{"formula": "BaFeTeO6", "sg": "P312", "xc": "r2SCAN+rVV10", "largest local magnetic moment (spin contribution) [Bohr magnetons]": 3.410}
{"formula": "BaO3", "sg": "Aea2", "xc": "hybrid DFT (HSE06)", "computed lowest direct band-gap energy E_dir [eV]": 4.318}
{"formula": "VMoN2", "sg": "Pnnm", "xc": "optB88-vdW", "computed energy band gap [eV]": 0.0}
{"formula": "LiYS2", "sg": "R3m", "xc": "DFT-LDA", "conduction-band effective mass [m_0]": 0.70}
{"formula": "Ta2Nb2AsN3", "sg": "Pmm2", "case": "(001)-plane biaxial strain: +1.6%", "xc": "DFT (PBEsol)", "remark": "doubtful: the gap is so narrow that the bands may be crossed or inverted", "computed lowest direct band-gap energy E_dir [eV]": 0.257}
{"formula": "GeSi2C3", "sg": "P3m1", "xc": "PET-OMAD-S (machine-learned potential)", "mean atomic volume [Å³ per atom]": 11}
{"formula": "MoPt4", "sg": "I4/m", "xc": "DFT (r2SCAN)", "phonon-limited in-plane resistivity ρab at room temperature [μΩ·cm]": 27.43, "phonon-limited resistivity along the c axis at room temperature [μΩ·cm]": 27.69, "λ": 0.357, "mean free path le of conduction electrons at room temperature [nm]": 4.922}
{"formula": "Cs2PbBrI3", "sg": "Immm", "xc": "r2SCAN+SOC", "computed energy band gap [eV]": 1.4}
{"formula": "HfNi6Sn", "sg": "P-6m2", "xc": "hybrid DFT (HSE06)", "mean atomic volume [Å³ per atom]": 13}
{"formula": "TiWAl", "sg": "I4mm", "xc": "SevenNet-l3i5 (machine-learned potential)", "remark": "doubtful: it relaxed to a cell whose proportions differ from the given one's by over 8%; without LO-TO splitting", "maximum zone-center phonon frequency (no LO-TO splitting) [cm^-1]": 302}
{"formula": "SrLaO4", "sg": "Cm", "xc": "HSEsol", "remark": "without LO-TO splitting", "maximum zone-center phonon frequency (no LO-TO splitting) [cm^-1]": 1191}
{"formula": "Sr2Al2Si2P3N3", "sg": "P1", "xc": "DFT (r2SCAN)", "mean atomic volume [Å³ per atom]": 17}
{"formula": "Rb2CdO2", "sg": "Ibam", "xc": "SevenNet-0 (machine-learned potential)", "E_form [eV per atom]": -1.1}
{"formula": "beta-Si3N4", "case": "-2% strain applied along the [0001] axis", "xc": "DD-r2SCANH", "computed lowest direct band-gap energy E_dir [eV]": 7.479, "measured": "unstrained Si3N4 (γ, spinel, Fd-3m): band gap = 5.05 eV (direct)"}
{"formula": "Mn2CoZn", "sg": "P4mm", "case": "under an applied pressure of 2.5 GPa", "xc": "DFT-LDA", "net magnetic moment μ [μB per atom]": 1.5}
{"formula": "HfZrRu2As2", "sg": "P-4m2", "xc": "r2SCAN+SOC", "E_form [eV per atom]": -0.6}
{"formula": "double perovskite Ba2LuSbO6", "xc": "DFT (r2SCAN)", "computed lowest direct band-gap energy E_dir [eV]": 4.400}
{"formula": "Li4HF3", "sg": "Pm-3m", "case": "shear strain of +2.25% between the [110] and [001] directions", "xc": "DFT (r2SCAN)", "energy relative to the unstrained structure [meV/atom]": 0.792, "shear stress [GPa]": 1.412}
{"formula": "AgCu8", "sg": "I4/mmm", "xc": "EAM (force field)", "mean atomic volume [Å³ per atom]": 12}
{"formula": "InAl3Sb4", "sg": "I-42m", "xc": "hybrid DFT (HSE06)", "computed energy band gap [eV]": 1.6}
{"formula": "W5Mo", "sg": "P4/mmm", "case": "constrained to the Nb5Mo lattice", "xc": "PET-MAD-S 1.6 (machine-learned potential)", "remark": "without LO-TO splitting", "maximum zone-center phonon frequency (no LO-TO splitting) [cm^-1]": 201}
{"formula": "MoPt2Au2", "sg": "P-3m1", "xc": "GW (G0W0 from PBEsol)", "computed energy band gap [eV]": 0.0}
{"formula": "rutile GeO2", "sg": "P42/mnm", "case": "+2% uniaxial strain along [001], other dimensions held", "xc": "DFT (r2SCAN)", "energy relative to the unstrained structure [meV/atom]": 5.989, "uniaxial stress (+ tensile, − compressive) [GPa]": 10.79}
{"formula": "LaSn3P4", "sg": "Pm-3m", "xc": "DFT (PBEsol)", "Voigt–Reuss–Hill shear modulus [GPa]": 36.47, "Young's modulus (Voigt–Reuss–Hill average) [GPa]": 94.20, "Γ-point frequency of the computational cell's topmost phonon branch [cm^-1]": 316.8, "Poisson's ratio (Voigt–Reuss–Hill average)": 0.291, "polycrystalline longitudinal sound velocity [km/s]": 4.704, "transverse elastic wave velocity in the polycrystal [km/s]": 2.552}
{"formula": "CdHfO3", "sg": "R-3", "case": "constrained to the MgHfO3 lattice", "xc": "DD-RSH-CAM", "computed lowest direct band-gap energy E_dir [eV]": 6.755}
{"formula": "LiAg3HfSe4", "sg": "P-43m", "xc": "SevenNet-l3i5+D3(BJ) (machine-learned potential)", "E_form [eV per atom]": -0.6}
{"formula": "TiMoCo6", "sg": "P4/mmm", "xc": "DFT (PBEsol)", "remark": "without LO-TO splitting", "maximum zone-center phonon frequency (no LO-TO splitting) [cm^-1]": 276}
{"formula": "MnZn12", "sg": "Im-3", "xc": "DFT (r2SCAN)", "remark": "doubtful", "mean atomic volume [Å³ per atom]": 15}
{"formula": "chalcopyrite CuBSe2", "case": "-3% strain applied along the [001] axis", "xc": "hybrid DFT (HSE06)", "mean atomic volume [Å³ per atom]": 17}
{"formula": "TiIn", "sg": "Pnma", "xc": "DFT (PBEsol)", "mean atomic volume [Å³ per atom]": 19}
{"formula": "NbCu2Zn3", "sg": "P4/mmm", "xc": "hybrid DFT (HSE06)", "mean atomic volume [Å³ per atom]": 14}
{"formula": "Sc2TiAlN", "sg": "P4/mmm", "xc": "DFT (PBEsol)", "density of states within about 0.2 eV of the Fermi energy [states/eV per atom]": 0.647, "Voigt–Reuss–Hill shear modulus [GPa]": 94.36, "Young's modulus (Voigt–Reuss–Hill average) [GPa]": 228.6, "C11 [GPa]": 263.1, "C12 [GPa]": 40.96, "C13 [GPa]": 75.98}